Relaxed structures from a DFT study of interstitial H in amorphous In-Mg oxide (In:Mg = 5:1)

They can include metastable forms and reference structures, such as a clean host or a free molecule. Learned potentials proposed many of the starting structures, and made any amorphous part.

A periodic cell (HIn50Mg10O85, charge +1), relaxed in r2SCAN:
146
Lattice="12.3661 0 0 0 12.3661 0 0 0 12.3661" pbc="T T T"
In 11.605 4.094 0.113
In 6.742 11.3 0.222
O 4.319 3.041 0.448
O 11.759 6.151 0.443
In 5.033 5.267 0.556
O 11.182 12.148 0.616
O 9.651 3.496 0.78
O 2.167 1.139 0.871
In 11.011 8.056 1.004
Mg 9.438 1.196 1.118
O 8.646 11.568 1.115
In 2.342 3.304 1.211
O 3.74 8.641 1.311
In 1.718 9.42 1.308
O 6.752 4.233 1.403
O 1.582 6.995 1.75
O 9.012 8.381 1.698
In 5.922 2.193 1.786
Mg 6.96 7.976 1.786
O 6.553 9.92 1.816
O 0.328 3.739 1.891
O 3.44 4.982 2.101
O 12.133 9.677 2.096
In 4.609 10.335 2.238
O 5.585 6.645 2.26
O 7.889 1.741 2.369
O 4.822 0.431 2.569
O 2.627 10.867 2.621
In 11.546 11.632 2.603
In 0.23 5.702 2.732
In 3.461 7.085 2.703
In 8.393 10.232 2.799
In 2.646 0.589 2.944
O 10.438 1.699 2.946
In 9.343 3.595 2.983
O 11.339 7.273 3.044
O 2.345 2.634 3.293
O 8.576 5.532 3.257
In 6.529 5.238 3.428
O 0.558 0.5 3.469
In 12.351 2.536 3.593
O 5.414 3.369 3.676
O 9.889 11.327 3.757
In 9.399 7.393 3.909
O 2.074 8.418 3.869
O 7.548 8.478 3.897
O 11.209 4.37 4.024
Mg 12.31 8.901 4.012
In 3.379 4.235 4.141
In 8.744 0.794 4.151
O 7.244 11.527 4.32
O 4.788 10.187 4.431
O 1.494 5.332 4.502
Mg 2.689 10.217 4.646
In 5.238 12.29 4.646
O 4.035 6.332 4.674
O 8.374 2.943 4.856
O 10.498 8.935 4.89
O 3.075 0.031 5.038
O 0.703 10.553 5.093
Mg 1.025 0.194 5.398
In 6.587 9.585 5.397
O 0.63 2.379 5.631
O 6.676 5.189 5.586
In 2.279 7.269 5.574
In 6.17 3.058 5.658
In 12.238 4.918 5.831
Mg 9.899 10.6 5.784
O 9.269 6.726 6.02
O 9.586 0.276 6.055
O 6.064 1.058 6.183
O 4.134 3.917 6.163
O 0.203 7.139 6.199
In 8.781 4.641 6.257
O 2.759 9.249 6.465
H 3.326 0.839 6.618
In 4.959 6.094 6.57
Mg 10.8 7.985 6.561
O 5.864 8.068 6.814
O 8.21 9.721 6.776
O 10.675 4.017 6.97
In 0.909 10.166 7.169
O 0.413 0.015 7.29
In 8.481 1.341 7.349
In 11.806 2.213 7.281
O 7.538 3.173 7.377
In 7.839 7.549 7.432
O 11.097 9.97 7.383
O 3.461 1.216 7.528
In 2.673 3.31 7.486
O 3.034 6.75 7.535
O 1.023 4.737 7.612
Mg 5.458 0.542 8.049
In 4.16 9.428 8.026
O 5.668 10.837 8.023
In 0.813 6.868 8.239
O 8.256 5.597 8.254
O 10.355 1.381 8.511
O 10.985 7.113 8.51
Mg 11.229 11.88 8.525
O 5.451 5.753 8.556
O 1.051 2.356 8.672
O 2.558 10.81 8.689
O 7.458 0.27 8.795
In 7.735 10.516 8.799
In 1.892 0.413 8.929
O 0.592 8.89 8.933
In 6.777 4.249 9.09
O 8.489 8.455 9.207
O 5.754 2.23 9.331
O 3.219 4.061 9.426
In 10.781 9.05 9.385
In 9.909 5.647 9.492
In 3.709 6.282 9.61
O 9.864 10.965 9.563
In 1.046 4.068 9.893
O 3.784 8.537 9.945
O 1.524 6.181 10.011
O 0.234 11.932 10.031
O 11.253 4.264 10.214
O 8.42 3.303 10.306
In 10.336 2.265 10.389
In 1.859 9.729 10.395
O 3.193 1.121 10.477
In 7.292 1.424 10.562
In 4.361 2.889 10.723
O 7.666 10.36 11.001
O 6.036 4.441 11.117
O 8.927 6.159 11.265
In 8.196 8.181 11.308
O 9.117 0.913 11.469
O 10.266 8.986 11.534
O 12.028 2.188 11.569
O 3.766 6.457 11.748
In 9.729 11.148 11.66
O 1.464 4.313 11.932
Mg 4.634 8.415 11.857
O 1 8.53 11.893
In 0.549 0.335 11.958
In 3.66 0.036 12.143
In 8.038 4.489 12.124
In 1.528 6.494 12.104
O 1.968 11.048 12.073
O 6.031 0.925 12.198
O 6.453 7.721 12.227
O 4.752 10.703 12.351

A periodic cell (HIn50Mg10O85, charge +1), relaxed in HSE06:
146
Lattice="12.3661 0 0 0 12.3661 0 0 0 12.3661" pbc="T T T"
O 4.731 10.738 0.02
In 11.596 4.109 0.129
In 6.727 11.296 0.208
O 4.308 3.032 0.44
O 11.761 6.168 0.42
In 5.019 5.229 0.561
O 11.176 12.11 0.625
O 9.643 3.544 0.797
O 2.148 1.134 0.867
In 10.987 8.039 1.018
Mg 9.422 1.181 1.125
O 8.628 11.557 1.097
In 2.335 3.298 1.211
O 3.742 8.633 1.323
In 1.727 9.42 1.298
O 6.743 4.221 1.39
O 9.018 8.385 1.728
In 5.928 2.182 1.785
O 1.592 6.966 1.754
Mg 6.957 7.984 1.778
O 6.543 9.929 1.812
O 0.331 3.751 1.896
O 3.444 4.968 2.104
O 12.148 9.652 2.087
O 5.591 6.632 2.248
In 4.606 10.33 2.243
O 7.884 1.731 2.377
O 4.811 0.453 2.585
O 2.632 10.864 2.607
In 11.55 11.596 2.601
In 0.243 5.7 2.749
In 3.463 7.071 2.706
In 8.375 10.245 2.791
In 2.637 0.584 2.949
O 10.424 1.716 2.943
In 9.352 3.605 2.992
O 11.335 7.254 3.045
O 2.343 2.63 3.284
O 8.572 5.533 3.269
O 0.544 0.487 3.448
In 6.534 5.23 3.414
In 12.337 2.524 3.581
O 5.42 3.381 3.673
O 9.883 11.325 3.738
In 9.395 7.4 3.908
O 2.084 8.405 3.885
O 7.555 8.496 3.896
O 11.226 4.369 4.023
Mg 12.316 8.889 4.009
In 8.742 0.794 4.146
In 3.378 4.225 4.139
O 7.236 11.532 4.314
O 4.794 10.196 4.434
O 1.499 5.328 4.508
In 5.231 12.294 4.637
O 4.027 6.328 4.675
Mg 2.686 10.217 4.652
O 8.379 2.956 4.853
O 10.505 8.927 4.89
O 3.065 0.026 5.025
O 0.705 10.542 5.098
Mg 1.01 0.192 5.392
In 6.59 9.582 5.386
O 0.582 2.329 5.608
In 6.177 3.063 5.647
O 6.672 5.181 5.576
In 2.288 7.27 5.586
In 12.246 4.923 5.825
Mg 9.889 10.592 5.784
O 9.55 0.268 6.044
O 9.264 6.73 6.023
O 6.029 1.074 6.164
O 4.126 3.911 6.153
O 0.213 7.127 6.217
In 8.778 4.645 6.26
O 2.759 9.258 6.491
H 3.321 0.857 6.628
In 4.97 6.098 6.559
Mg 10.811 7.982 6.559
O 5.893 8.055 6.799
O 8.193 9.734 6.775
O 10.682 4.028 6.945
In 0.903 10.174 7.172
In 11.831 2.251 7.295
O 0.431 12.363 7.299
In 8.507 1.357 7.353
O 7.546 3.171 7.371
In 7.852 7.555 7.425
O 11.097 9.96 7.383
O 3.454 1.228 7.535
In 2.706 3.333 7.516
O 3.034 6.736 7.529
O 1.029 4.725 7.604
Mg 5.473 0.558 8.04
In 4.151 9.469 8.043
O 5.665 10.85 8.053
In 0.814 6.869 8.246
O 8.262 5.6 8.26
O 10.374 1.409 8.502
O 5.433 5.713 8.538
O 10.988 7.117 8.53
Mg 11.24 11.903 8.539
O 1.066 2.371 8.677
O 2.55 10.815 8.722
O 7.481 0.281 8.783
In 7.733 10.529 8.79
In 1.894 0.421 8.937
O 0.591 8.897 8.938
In 6.787 4.246 9.09
O 8.483 8.473 9.192
O 5.772 2.23 9.337
In 10.779 9.057 9.378
O 3.222 4.053 9.452
In 9.911 5.654 9.502
In 3.717 6.274 9.601
O 9.884 10.964 9.569
In 1.048 4.078 9.897
O 3.799 8.53 9.938
O 1.537 6.177 10.005
O 0.222 12.023 10.034
O 11.253 4.264 10.209
O 8.422 3.294 10.315
In 10.339 2.268 10.393
In 1.886 9.699 10.393
O 3.219 1.112 10.472
In 7.308 1.417 10.56
In 4.38 2.873 10.724
O 7.662 10.381 10.984
O 6.043 4.437 11.114
O 8.902 6.16 11.249
In 8.193 8.189 11.277
O 9.132 0.913 11.465
O 10.253 8.981 11.536
O 11.98 2.196 11.621
O 3.781 6.434 11.74
In 9.716 11.146 11.658
O 1.451 4.309 11.934
Mg 4.63 8.369 11.868
O 1.075 8.509 11.889
In 0.515 0.346 11.97
In 3.606 0.021 12.136
In 8.033 4.489 12.119
In 1.534 6.478 12.11
O 1.929 11.046 12.051
O 6.074 0.934 12.197
O 6.47 7.766 12.218

A periodic cell (In50Mg10O85), relaxed in r2SCAN:
145
Lattice="12.3661 0 0 0 12.3661 0 0 0 12.3661" pbc="T T T"
In 11.598 4.095 0.097
In 6.73 11.27 0.168
O 4.311 3.058 0.421
O 11.749 6.16 0.434
In 5.022 5.263 0.522
O 11.216 12.107 0.66
O 9.642 3.494 0.794
O 2.058 1.19 0.866
Mg 9.426 1.195 1.123
In 10.956 8.016 1.068
O 8.614 11.561 1.134
In 2.325 3.308 1.189
O 3.758 8.68 1.307
In 1.698 9.41 1.26
O 6.737 4.212 1.382
In 5.893 2.148 1.732
O 1.572 7.007 1.705
O 8.963 8.377 1.742
Mg 6.923 7.985 1.762
O 6.513 9.92 1.786
O 0.313 3.756 1.886
O 4.621 0.345 2.031
O 3.423 4.996 2.075
O 12.098 9.636 2.084
O 5.585 6.631 2.232
In 4.59 10.404 2.263
O 7.842 1.712 2.356
O 2.544 10.843 2.577
In 0.235 5.709 2.724
In 3.462 7.109 2.664
In 11.539 11.587 2.665
In 8.289 10.258 2.843
In 2.619 0.577 2.889
O 10.391 1.693 2.95
In 9.351 3.608 2.986
O 11.303 7.24 3.075
O 8.571 5.552 3.232
O 2.344 2.63 3.284
In 6.532 5.211 3.383
O 0.532 0.51 3.474
In 12.317 2.524 3.562
O 5.401 3.346 3.638
O 1.985 8.382 3.828
O 9.824 11.319 3.769
In 9.352 7.409 3.942
O 11.2 4.364 4.03
O 7.521 8.532 3.975
Mg 12.278 8.868 4.003
In 8.642 0.786 4.146
In 3.383 4.234 4.111
O 4.701 10.087 4.376
O 7.084 11.559 4.359
O 1.499 5.321 4.472
Mg 2.588 10.187 4.547
O 4.029 6.358 4.638
O 8.357 2.972 4.83
O 10.49 8.92 4.924
O 3.011 12.317 4.904
O 0.61 10.579 5.043
In 5.042 12.066 5.235
Mg 1.063 0.245 5.404
In 2.253 7.242 5.525
In 6.528 9.629 5.485
O 0.553 2.41 5.619
In 6.169 3.095 5.626
O 6.689 5.209 5.551
In 12.288 4.835 5.834
Mg 9.921 10.603 5.789
O 9.493 0.253 6.044
O 9.255 6.727 6.048
O 4.159 3.965 6.13
O 0.194 7.091 6.19
O 6.162 1.147 6.266
In 8.805 4.629 6.264
O 2.643 9.236 6.375
In 4.96 6.089 6.537
Mg 10.808 7.96 6.593
O 5.862 8.068 6.867
O 8.217 9.729 6.856
O 10.698 4.034 7.014
In 0.883 10.196 7.128
O 5.335 10.975 7.123
O 0.409 0.023 7.275
In 8.32 1.262 7.323
In 11.764 2.175 7.297
O 7.58 3.189 7.375
O 11.091 9.961 7.428
In 2.75 3.24 7.499
O 3.08 6.824 7.509
In 7.834 7.537 7.467
O 1.136 4.724 7.578
O 3.478 1.314 7.655
In 4.105 9.408 7.866
Mg 5.315 0.64 8.038
In 0.887 6.87 8.197
O 8.275 5.599 8.274
O 10.284 1.311 8.498
O 5.477 5.737 8.52
O 11.065 7.092 8.541
O 2.615 10.821 8.627
Mg 11.319 11.888 8.577
O 0.961 2.344 8.721
O 7.338 0.086 8.791
In 2.005 0.46 8.899
O 0.68 8.901 8.908
In 8.121 10.494 8.861
In 6.8 4.239 9.086
O 8.615 8.402 9.227
O 5.829 2.227 9.322
O 3.257 4.068 9.446
In 9.944 5.634 9.485
In 10.957 8.996 9.477
In 3.762 6.302 9.595
O 10.053 10.931 9.679
O 3.879 8.568 9.843
In 1.08 4.085 9.855
O 1.566 6.186 9.978
O 0.363 11.921 10.016
O 11.275 4.25 10.21
O 8.444 3.272 10.307
In 10.357 2.243 10.36
In 1.96 9.809 10.365
In 7.346 1.369 10.526
O 3.247 1.07 10.574
In 4.386 2.836 10.7
O 7.764 10.327 10.996
O 6.051 4.45 11.1
O 8.953 6.123 11.268
In 8.237 8.139 11.318
O 9.158 0.862 11.45
O 11.964 2.156 11.625
O 10.303 8.939 11.583
O 3.782 6.501 11.726
O 1.078 8.548 11.797
Mg 4.666 8.505 11.831
In 9.783 11.105 11.77
O 1.437 4.326 11.913
In 0.57 0.33 11.954
O 6.112 0.93 12.142
In 8.035 4.459 12.115
In 1.532 6.507 12.064
O 2.009 11.059 12.102
O 6.468 7.73 12.197
O 4.79 10.639 12.151
In 3.713 0.047 12.3

A periodic cell (In50Mg10O85), relaxed in HSE06:
145
Lattice="12.3661 0 0 0 12.3661 0 0 0 12.3661" pbc="T T T"
In 11.593 4.105 0.11
In 6.72 11.25 0.157
O 4.306 3.055 0.409
O 11.752 6.173 0.418
In 5.013 5.237 0.522
O 11.218 12.075 0.658
O 9.636 3.54 0.813
O 2.047 1.188 0.857
Mg 9.399 1.183 1.131
In 10.939 8.004 1.075
O 8.605 11.54 1.118
In 2.322 3.302 1.187
O 3.762 8.676 1.333
In 1.711 9.411 1.255
O 6.729 4.198 1.37
In 5.891 2.132 1.721
O 1.586 6.978 1.708
Mg 6.92 7.995 1.751
O 8.968 8.377 1.772
O 6.504 9.931 1.794
O 0.32 3.766 1.889
O 4.598 0.347 2.007
O 3.432 4.982 2.075
O 12.111 9.619 2.074
O 5.597 6.618 2.219
In 4.588 10.405 2.278
O 7.821 1.682 2.362
O 2.548 10.839 2.571
In 0.247 5.709 2.735
In 3.466 7.094 2.666
In 11.538 11.561 2.655
In 8.276 10.268 2.844
In 2.609 0.572 2.884
O 10.374 1.712 2.945
In 9.37 3.625 3
O 11.301 7.227 3.071
O 8.567 5.553 3.246
O 2.348 2.624 3.271
In 6.537 5.197 3.366
O 0.518 0.5 3.452
In 12.307 2.514 3.549
O 5.405 3.35 3.632
O 1.986 8.369 3.841
O 9.823 11.32 3.752
In 9.349 7.417 3.94
O 11.219 4.362 4.023
O 7.535 8.558 3.989
Mg 12.282 8.861 3.997
In 8.636 0.786 4.142
In 3.382 4.224 4.107
O 4.703 10.1 4.387
O 7.077 11.56 4.37
O 1.502 5.314 4.476
O 4.018 6.356 4.638
Mg 2.582 10.181 4.551
O 8.357 2.984 4.824
O 10.497 8.912 4.924
O 3.011 12.322 4.893
O 0.613 10.573 5.048
In 5.031 12.063 5.255
Mg 1.05 0.241 5.394
O 6.68 5.2 5.539
In 2.255 7.239 5.532
In 6.531 9.635 5.488
O 0.515 2.376 5.599
In 6.17 3.1 5.612
In 12.297 4.829 5.828
Mg 9.912 10.595 5.786
O 9.458 0.247 6.035
O 4.151 3.96 6.118
O 9.248 6.729 6.051
O 0.202 7.072 6.208
O 6.137 1.163 6.258
In 8.8 4.631 6.271
O 2.633 9.235 6.395
In 4.966 6.092 6.527
Mg 10.818 7.952 6.588
O 5.884 8.058 6.859
O 8.208 9.741 6.865
O 10.702 4.032 6.979
In 0.874 10.203 7.131
O 5.323 10.981 7.132
O 0.42 0.014 7.278
In 8.329 1.276 7.32
In 11.787 2.2 7.308
O 7.582 3.191 7.372
O 11.093 9.949 7.424
In 2.777 3.262 7.524
O 3.074 6.805 7.5
In 7.847 7.547 7.462
O 1.138 4.708 7.573
O 3.476 1.335 7.682
In 4.092 9.438 7.872
Mg 5.319 0.674 8.038
In 0.889 6.87 8.205
O 8.28 5.604 8.284
O 10.299 1.337 8.493
O 5.455 5.701 8.505
O 11.068 7.092 8.558
O 2.602 10.826 8.647
Mg 11.333 11.915 8.592
O 0.967 2.354 8.731
O 7.363 0.103 8.784
In 2.01 0.469 8.911
O 0.673 8.906 8.918
In 8.141 10.512 8.854
In 6.806 4.241 9.091
O 8.615 8.416 9.216
O 5.843 2.233 9.336
O 3.254 4.061 9.469
In 9.941 5.648 9.501
In 10.953 9.001 9.464
In 3.767 6.301 9.589
O 10.069 10.932 9.678
O 3.884 8.567 9.825
In 1.076 4.092 9.859
O 1.575 6.181 9.974
O 0.358 11.992 10.022
O 11.268 4.254 10.209
O 8.441 3.263 10.322
In 10.354 2.248 10.364
In 1.981 9.789 10.365
In 7.354 1.364 10.531
O 3.281 1.053 10.575
In 4.39 2.824 10.698
O 7.768 10.347 10.975
O 6.062 4.455 11.099
O 8.93 6.129 11.261
In 8.237 8.15 11.29
O 9.165 0.863 11.45
O 10.296 8.938 11.582
O 11.924 2.164 11.66
O 3.8 6.491 11.718
O 1.15 8.532 11.801
Mg 4.665 8.5 11.845
In 9.776 11.107 11.765
O 1.429 4.324 11.913
In 0.55 0.343 11.962
O 6.142 0.915 12.144
In 8.032 4.46 12.115
In 1.541 6.495 12.068
O 1.987 11.058 12.087
O 6.485 7.785 12.188
O 4.779 10.634 12.159
In 3.689 0.025 12.3

A periodic cell (HIn50Mg10O85, charge +1), relaxed in r2SCAN:
146
Lattice="12.3661 0 0 0 12.3661 0 0 0 12.3661" pbc="T T T"
In 11.579 4.061 0.122
In 6.719 11.269 0.166
O 11.736 6.128 0.442
O 4.282 3.034 0.451
In 4.998 5.251 0.539
O 11.18 12.128 0.596
O 9.62 3.453 0.8
O 2.018 1.167 0.888
In 10.949 7.998 1.04
Mg 9.379 1.207 1.087
O 8.613 11.559 1.119
In 2.3 3.279 1.221
O 3.728 8.655 1.3
In 1.671 9.41 1.258
O 6.716 4.196 1.378
In 5.874 2.134 1.749
O 1.54 7 1.727
O 8.954 8.357 1.694
Mg 6.908 7.962 1.761
O 6.518 9.905 1.774
O 0.292 3.683 1.919
O 4.592 0.334 2.05
O 3.382 4.974 2.092
O 12.061 9.652 2.068
O 5.562 6.609 2.235
In 4.583 10.377 2.221
O 7.831 1.697 2.369
O 2.538 10.804 2.589
In 11.465 11.651 2.581
In 0.225 5.656 2.719
In 3.438 7.098 2.677
In 8.313 10.216 2.801
In 2.556 0.516 2.905
O 10.415 1.629 2.938
In 9.374 3.57 3.002
O 11.286 7.192 3.054
O 8.582 5.51 3.239
O 2.321 2.572 3.353
In 6.537 5.197 3.376
O 0.506 0.39 3.624
In 12.35 2.443 3.643
O 5.382 3.344 3.643
O 1.983 8.37 3.845
O 9.822 11.283 3.76
In 9.352 7.368 3.945
O 7.525 8.478 3.931
Mg 12.245 8.788 3.929
In 8.659 0.757 4.136
In 3.368 4.228 4.123
O 11.217 4.284 4.06
O 4.732 10.02 4.341
O 7.122 11.509 4.346
O 1.493 5.327 4.477
Mg 2.659 10.152 4.547
O 4.018 6.354 4.651
H 0.434 11.362 4.741
O 8.369 2.94 4.839
O 10.486 8.899 4.907
O 3.124 12.271 4.886
O 0.625 10.438 4.997
In 5.164 12.015 5.141
In 6.539 9.543 5.45
O 6.691 5.203 5.548
In 2.247 7.243 5.543
In 6.167 3.095 5.62
O 0.708 2.554 5.724
In 12.29 4.871 5.847
Mg 9.876 10.576 5.774
O 9.467 0.216 6.046
Mg 1.876 0.888 5.989
O 4.149 3.967 6.148
O 9.261 6.712 6.054
O 6.13 1.147 6.248
O 0.193 7.104 6.198
In 8.802 4.614 6.268
O 2.62 9.274 6.395
In 4.963 6.09 6.536
Mg 10.811 7.968 6.588
O 8.214 9.694 6.837
O 5.86 8.059 6.877
O 10.702 4.037 6.998
O 5.311 10.989 7.101
O 0.504 0.059 7.232
In 0.924 10.27 7.179
In 8.291 1.247 7.304
In 11.767 2.217 7.305
O 7.566 3.18 7.372
O 11.137 10.011 7.387
O 3.255 1.33 7.463
O 3.075 6.839 7.516
In 7.838 7.517 7.479
In 2.731 3.384 7.56
O 1.091 4.783 7.635
In 4.112 9.426 7.87
Mg 5.211 0.634 7.967
In 0.877 6.905 8.224
O 8.272 5.584 8.283
O 10.279 1.326 8.464
O 5.453 5.718 8.521
O 11.054 7.127 8.545
Mg 11.287 11.903 8.505
O 2.64 10.874 8.666
O 7.304 0.074 8.763
O 0.942 2.378 8.755
In 8.079 10.482 8.842
O 0.686 8.937 8.919
In 1.954 0.494 9.002
In 6.783 4.226 9.08
O 8.591 8.4 9.233
O 5.749 2.205 9.271
O 3.231 4.081 9.497
In 9.93 5.678 9.509
In 10.957 9.031 9.47
In 3.753 6.31 9.609
O 10.019 10.941 9.624
O 3.874 8.575 9.847
In 1.027 4.109 9.902
O 1.555 6.203 10.003
O 0.291 11.944 9.993
O 11.227 4.258 10.223
In 10.319 2.241 10.342
O 8.39 3.249 10.306
In 1.993 9.783 10.38
In 7.288 1.349 10.487
O 3.263 1.084 10.565
In 4.396 2.858 10.731
O 7.738 10.328 10.985
O 6.017 4.423 11.099
O 8.927 6.118 11.289
In 8.223 8.143 11.332
O 9.111 0.857 11.417
O 11.953 2.16 11.586
O 10.297 8.951 11.561
O 3.772 6.493 11.737
In 9.749 11.113 11.721
O 1.069 8.542 11.804
Mg 4.659 8.485 11.842
In 0.544 0.333 11.935
O 1.418 4.319 11.95
O 6.078 0.926 12.134
In 8.017 4.439 12.116
In 1.526 6.498 12.089
O 1.991 11.076 12.082
O 6.451 7.712 12.197
O 4.765 10.637 12.185
In 3.704 0.061 12.313

A periodic cell (HIn50Mg10O85, charge +1), relaxed in HSE06:
146
Lattice="12.3661 0 0 0 12.3661 0 0 0 12.3661" pbc="T T T"
In 11.574 4.072 0.133
In 6.708 11.248 0.151
O 4.278 3.031 0.438
O 11.74 6.143 0.419
In 4.989 5.221 0.539
O 11.179 12.091 0.596
O 9.614 3.491 0.819
O 2.015 1.168 0.879
In 10.934 7.984 1.046
Mg 9.352 1.2 1.097
O 8.601 11.536 1.1
In 2.297 3.274 1.218
O 3.735 8.652 1.329
In 1.688 9.413 1.257
O 6.71 4.18 1.363
In 5.87 2.117 1.737
O 1.559 6.966 1.732
Mg 6.909 7.969 1.749
O 8.966 8.354 1.732
O 6.509 9.915 1.782
O 0.298 3.695 1.92
O 4.569 0.336 2.023
O 3.395 4.957 2.094
O 12.077 9.628 2.057
O 5.577 6.593 2.219
In 4.584 10.383 2.238
O 7.805 1.659 2.369
O 2.547 10.801 2.593
In 11.458 11.61 2.568
In 0.241 5.654 2.734
In 3.446 7.082 2.678
In 8.299 10.224 2.799
In 2.55 0.514 2.904
O 10.392 1.653 2.942
In 9.399 3.588 3.017
O 11.288 7.176 3.052
O 2.319 2.569 3.341
O 8.581 5.51 3.25
In 6.546 5.18 3.357
O 0.489 0.382 3.562
In 12.345 2.431 3.631
O 5.388 3.347 3.638
O 9.813 11.284 3.742
In 9.351 7.377 3.936
O 1.984 8.358 3.858
O 7.536 8.496 3.935
Mg 12.251 8.778 3.921
In 8.65 0.759 4.129
In 3.37 4.219 4.119
O 11.241 4.28 4.055
O 4.732 10.036 4.359
O 7.106 11.507 4.362
O 1.499 5.319 4.484
O 4.009 6.354 4.649
Mg 2.655 10.145 4.553
H 0.446 11.36 4.724
O 8.364 2.957 4.829
O 10.495 8.892 4.905
O 3.124 12.291 4.886
O 0.628 10.443 4.996
In 5.156 12.012 5.179
In 6.544 9.54 5.44
O 6.679 5.197 5.533
In 2.248 7.238 5.549
In 6.17 3.102 5.606
O 0.68 2.519 5.713
In 12.301 4.863 5.842
Mg 9.868 10.573 5.77
O 9.431 0.217 6.031
Mg 1.884 0.891 6.017
O 4.14 3.964 6.135
O 9.25 6.717 6.051
O 6.111 1.167 6.248
O 0.2 7.084 6.215
In 8.793 4.622 6.269
O 2.61 9.277 6.416
In 4.967 6.094 6.525
Mg 10.82 7.958 6.58
O 8.201 9.71 6.84
O 5.881 8.052 6.863
O 10.702 4.044 6.967
O 5.285 11.02 7.138
In 0.913 10.272 7.183
O 0.524 0.044 7.252
In 8.298 1.263 7.299
In 11.784 2.256 7.329
O 7.569 3.186 7.367
O 11.139 10.006 7.385
O 3.248 1.353 7.484
O 3.064 6.813 7.505
In 7.848 7.527 7.47
In 2.752 3.405 7.575
O 1.089 4.763 7.635
In 4.095 9.468 7.884
Mg 5.21 0.668 7.972
In 0.875 6.901 8.23
O 8.273 5.593 8.287
O 10.297 1.348 8.46
O 5.431 5.688 8.505
Mg 11.305 11.926 8.525
O 11.052 7.124 8.559
O 2.617 10.875 8.691
O 7.342 0.093 8.761
O 0.945 2.385 8.774
In 8.101 10.502 8.832
O 0.673 8.937 8.931
In 1.958 0.502 9.018
In 6.788 4.229 9.079
O 8.591 8.417 9.214
O 5.764 2.209 9.282
O 3.229 4.075 9.512
In 9.928 5.678 9.515
In 10.948 9.03 9.458
In 3.757 6.312 9.603
O 10.037 10.938 9.626
O 3.875 8.574 9.83
In 1.028 4.117 9.906
O 1.565 6.2 9.999
O 0.287 12.006 10.011
O 11.224 4.257 10.219
In 10.319 2.242 10.349
O 8.39 3.241 10.314
In 2 9.77 10.384
In 7.298 1.346 10.491
O 3.299 1.067 10.56
In 4.403 2.85 10.726
O 7.741 10.345 10.961
O 6.023 4.42 11.093
O 8.901 6.118 11.271
In 8.222 8.149 11.294
O 9.119 0.86 11.419
O 11.912 2.166 11.627
O 10.285 8.945 11.559
O 3.791 6.482 11.73
In 9.741 11.114 11.715
O 1.138 8.527 11.815
O 1.412 4.317 11.949
Mg 4.655 8.479 11.859
In 0.525 0.346 11.953
O 6.105 0.908 12.13
In 8.014 4.436 12.113
In 1.534 6.487 12.093
O 1.971 11.075 12.075
O 6.47 7.771 12.187
O 4.753 10.633 12.196
In 3.683 0.043 12.31
